First-principles data

ZnTe (F-43m), P on Te's site next to interstitial H, charge 0, C3v symmetry, local vibrational mode: the 4th highest of 7 found about its light atoms; DFT-r2SCAN (remark: the defect has a further local mode, which wasn't calculated); mode kinetic energy fraction on the defect P: 0.62; fraction of the mode's kinetic energy on a Zn atom 2.35 Å from the defect's P atom (largest fraction among 3 such atoms): 0.11; 2nd highest kinetic energy distribution (KED) fraction among the 3 zinc atoms 2.35 Å from the defect's phosphorus: 0.11; kinetic energy fraction of the mode localised on the 3rd largest contributor of the 3 Zn neighbours at 2.35 Å from the defect P: 0.11; vibration angle of the defect's P atom from a ⟨111⟩ direction: 0 degrees
α-gallium nitride, As_N-B_Ga pair, net magnetization 0 μB (q = +2), 1 μB (q = +1); DFT-HSE06 (remark: one vibration describes it poorly; from an extrapolated curve; such barriers missed their lab check, and real ones can be far lower); classical electron trapping barrier from configuration-coordinate potential energy curves, defect charge +2 before capture: 0.18 eV
amorphous InGaZnO₄ cooled from the melt at 270 K/ps, O atom (neighbours Ga at 1.92 Å (which has 4 O), Zn at 2.16 Å (4 O), In at 2.16 Å (6 O), In at 2.23 Å (5 O); 1.53 Å from the defect) at an O vacancy (charge +2; the missing O was bonded to 1 In and 2 Ga; nearest metals Ga at 2.0 Å, In at 2.1 Å, In at 2.8 Å, Ga at 3.0 Å and Ga at 3.1 Å), spectral broadening 1 eV, measured ZnO peak used as the energy calibration standard; LAK with a full core hole on r²SCAN geometries (remark: not checked against measurements; a learned potential made the glass); σ_peak (O K-edge absorption, 1st of 2 peaks): 1.20 Mb; σ_abs at O K-edge peak 2 of 2: 0.87 Mb
fluorinated wurtzite ZnO(10-10), with 11.9 F per nm², surface O atom (bonded to 2 Zn, and to Cl of the adsorbate; 1.6 Å below the adsorbate-free surface's top heavy atom) beside reacted ClF3 (split into ClF2 (on O and Zn) and F (on Zn)), coverage 0.75 per nm²; r²SCAN on r²SCAN+rVV10 geometries (remark: the surface is metastable, as it has a lower form; other products may be lower; less sure, as electrons probably drifted into a level that the hole pulls down); QTAIM charge of O in the presence of the core hole, including the hole's charge: -0.57 e
indium gallium oxide (amorphous, 1 In per 2 Ga), O atom (bonded to 3 Ga; 3.82 Å from the defect) at an O vacancy (charge 0; the missing O was bonded to 3 Ga; nearest metals Ga at 1.5 Å, In at 2.2 Å, Ga at 2.8 Å, Ga at 2.9 Å and Ga at 3.4 Å); LAK on r²SCAN geometries (remark: such values missed their lab check; a learned potential made the glass); nuclear quadrupole coupling constant C_Q of ¹⁷O: 5.59 MHz
α-alumina (#167), Pb_Al, net magnetization 1 μB (q = 0), 0 μB (q = -1); DFT-r2SCAN (remark: such barriers missed their lab check, and real ones can be far lower); classical electron trapping barrier from configuration-coordinate potential energy curves, defect charge 0 before capture: 1.00 eV; Marcus barrier for conduction-band electron capture by the 0 charge state: 1.14 eV; classical barrier to hole trapping by the defect in charge state -1, from configuration-coordinate curves: 1.49 eV; hole capture barrier from Marcus theory (initial charge state -1): 1.10 eV
NH₂/NH-terminated β-Si₃N₄(0001) (6.0 NH₂ nm⁻², 6.0 NH nm⁻²), band of the symmetric C-H stretch of CH3 bonded to C (6 modes per cell) at the reacting site after the step N-H* + Mo(NtBu)2(NMe2)2 → N-Mo(NtBu)2(NMe2)* + HNMe2, 1.5 nm² per periodic cell; DFT-PBEsol (remark: such values missed their lab check in r2SCAN+rVV10; the product may have lower forms); mean harmonic wavenumber weighted by IR intensity: 2945 cm⁻¹
amorphous SiO₂ surface with OH at an areal density of 4.1 nm⁻², surface O atom (bonded to Si, and to Sb of the adsorbate; 0.3 Å below the adsorbate-free surface's top heavy atom; one of 2 alike) beside the adsorbed product of the step O-H* + O-Sb(OEt)2* → (O)2Sb(OEt)* + EtOH (earlier: Sb(OEt)3 binds at O-H and loses OEt as EtOH), surface concentration Γ = 0.69 nm⁻²; r²SCAN on r²SCAN+rVV10 geometries (remark: one small patch, and a learned potential made the glass; the surface is metastable, as it has a lower form; the product may have lower forms); Bader charge on O in the ground state: -1.47 e; max–min spread in initial-state O 1s chemical shifts among like atoms: 0.08 eV